Simulation summary

VW₃N₄ [Fmm2] by GGA-PBEsol => density of electronic states g(E) within roughly 0.4 eV on either side of the Fermi level 0.509 states/eV per atom
CdGd3O [R-3m] by SCAN+rVV10 => density of electronic states g(E) within roughly 0.4 eV on either side of the Fermi level 0.638 states/eV per atom, maximum local spin moment 7.056 μ_B
WNb₂Si₃C₆ [P3m1], uniaxial strain ∥ [11̄00]: +2% by GGA-PBEsol => density of electronic states g(E) within roughly 0.4 eV on either side of the Fermi level 0.279 states/eV per atom, strain energy 4.072 meV/atom, uniaxial stress (+ tensile, − compressive) 5.598 GPa
ordered Ta₁.₅Nb₀.₅Mo [I4/mmm], I4/mmm configuration, 67% heteroatomic pairs by r²SCAN => density of electronic states g(E) within roughly 0.4 eV on either side of the Fermi level 0.971 states/eV per atom, ΔE relative to the P4/mmm configuration 11.82 meV/atom
HfCo2Ga [Fm-3m] by r²SCAN => density of electronic states g(E) within roughly 0.4 eV on either side of the Fermi level 0.378 states/eV per atom, spin polarization P close to the Fermi level 62.75 %, maximum local spin moment 0.732 μ_B
cementite-type Ni₃C by OFR2 => density of electronic states g(E) within roughly 0.4 eV on either side of the Fermi level 0.688 states/eV per atom
SnGe₅ [P2₁/m], +1.5% equibiaxial strain in (001), other strain components zero by GGA-PBEsol => density of electronic states g(E) within roughly 0.4 eV on either side of the Fermi level 0.078 states/eV per atom, strain energy 4.720 meV/atom, half-trace of the in-plane stress tensor (compression negative) 2.132 GPa
AgPAsN [C2], C2 order with 36% unlike pairs by rMS-RPBEl (remark: doubtful: the cells may differ in a second way, such as a distortion that only some of them made, so their differences needn't come from the stated change) => density of electronic states g(E) within roughly 0.4 eV on either side of the Fermi level 0.206 states/eV per atom
Al3B4N6As [R3m], +1.6% biaxial strain in the (0001) plane by WC => density of electronic states g(E) within roughly 0.4 eV on either side of the Fermi level 0.053 states/eV per atom
Ag4Ga4Se7Te [P3m1], on the lattice of In4Ga4Se7Te by rev-vdW-DF2 => density of electronic states g(E) within roughly 0.4 eV on either side of the Fermi level 0.702 states/eV per atom
ordered In₀.₆₂₅Ga₀.₃₇₅Te [P3m1], keeping the In₅Ga₃Se₈ lattice by rev-vdW-DF2 => density of electronic states g(E) within roughly 0.4 eV on either side of the Fermi level 0.080 states/eV per atom
InCu₆Y₆Ge₂ [C2/m], at a pressure of 10 GPa by GGA-PBEsol => density of electronic states g(E) within roughly 0.4 eV on either side of the Fermi level 0.622 states/eV per atom